antiperovskite Mn<sub>3</sub>RhN(100) (#221), terminated by Mn<sub>2</sub>N over MnRh by r²SCAN -> work function Φ 3.61 eV